With PBE, we obtain for the (1 1 0) surface plane of rokühnite (H4FeO2Cl2) (17.3 Å thick film) a largest spin moment on one atom of 3.570 μB.
With PBE+D3(BJ), we obtain for a nanosheet of AsPS3 (P21/c) (2-layer stack) a mean distance to the nearest neighbour of 2.169 Å, a height between the outermost atoms of 7.584 Å and a mean spacing of the layers of 4.730 Å.
Calculations on the sodium copper tungsten oxide Na2CuW2O8 (P-1) with r2SCAN yield a net moment of 0.1 μB per atom.
Calculations on α-SnS (Pnma) with LDA (remark: doubtful: it includes the strain energy of another functional's geometry) yield an energy of formation of -0.5 eV per atom. Experiment gives it a formation enthalpy of -100 kJ/mol (298 K).
With PBEsol, we obtain for Ga_{Cd} in ordered Cd0.5Zn0.5Se0.5Te0.5 (R3m) (substitution level 1/7) a lattice constant a of 4.306 Å, a lattice constant c of 20.99 Å, a mean distance from the doped site to its 4 nearest neighbours of 2.605 Å and a change in volume per atom of -0.040 %.
With optB88-vdW, we obtain for a nanosheet of Ge2NBr (Pmn21) (2-layer stack) an ionization potential of 5.6 eV.
Calculations on the cadmium indium aluminum oxide CdInAlO4 (R3m) with PBEsol yield an elastic Debye temperature of 363.1 K.
Calculations on the lithium silver bromide LiAg2Br3 (Cmmm) with PBEsol yield a calculated smallest direct gap of 2.581 eV.
Calculations on CuAg2TeS3Cl (Cm) with PBE yield a density of 4.671 g/cm³, a mean distance to the nearest neighbour of 2.391 Å, a lattice constant a of 8.757 Å, a lattice constant b of 7.505 Å, a lattice constant c of 5.860 Å and a β of the conventional cell of 96.16 °.
Calculations on ordered Mg0.8Cd0.2O (Immm) with SevenNet-0 (machine-learned potential) yield a volume of 11 Å³ per atom.
Calculations on neutral Sc_{Co} in Sc-Zr-Co compound ScZrCo4 (F-43m) (24 atoms per supercell) with revPBE yield a density of states within about 0.4 eV of the Fermi level of 1.193 states/eV per atom.
Calculations on the ilmenite-type cadmium metastannate (11-20) surface (11.0 Å thick film) with PBEsol yield a surface energy of 1.2 J/m².
Calculations on the Hf-Cd compound HfCd (P4/nmm) with PBEsol yield a density of states within about 0.2 eV of the Fermi level of 0.579 states/eV per atom.
Calculations on SiGe3O8 (P3m1) with PBEsol (remark: doubtful: it includes the strain energy of another functional's geometry) yield an energy of formation of -1.9 eV per atom.
Calculations on the aluminum orthotantalate (1 1 0) surface (C2/m) (10.9 Å thick film) with PBE yield a calculated smallest direct gap of 3.825 eV.
With revPBE+D3(BJ), we obtain for the rocksalt indium mononitride (1 1 0) surface (Fm-3m) (4.9 Å thick film) a work function of 4.5 eV.
Calculations on the (0 1 0) surface plane of gallium aluminum phosphide Ga2AlP3 (Imm2) (11.7 Å thick film) with PBE yield a mean distance to the nearest neighbour of 2.361 Å, a distance between the film's outermost nuclei of 10.11 Å and a shortest distance between two atoms of 2.342 Å.
Calculations on the (11-20) surface of InGa2P3 (P3m1) (5.9 Å film) with PBEsol yield a surface energy of 0.8 J/m².
With PBE, we obtain for NiSi (Pmmn) a density of states within about 0.2 eV of the Fermi level of 0.274 states/eV per atom and a mean Fermi velocity of 5.780 10⁵ m/s.
Calculations on PbSiGe6 (Amm2) with SevenNet-0 (machine-learned potential) yield a volume of 26 Å³ per atom.
Calculations on the barium metatantalate (1 0 0) surface (Pbam) (12.2 Å thick film) with PBEsol yield an ionization potential of 5.9 eV.
With PBE+D3(BJ), we obtain for the (10-10) surface plane of lonsdaleite (carbon) (P63/mmc) (H-terminated 4.3 Å slab) an electron affinity of 1.0 eV.
Calculations on ordered Hg0.75Zn0.25Se0.5Te0.5 (Cm) with PET-OMAD-S (machine-learned potential) yield an energy of formation of -0.2 eV per atom.
Calculations on the (11-20) surface of HgMg3S2Te2 (P3m1) (4.3 Å film) with WC yield a calculated band gap of 2.8 eV.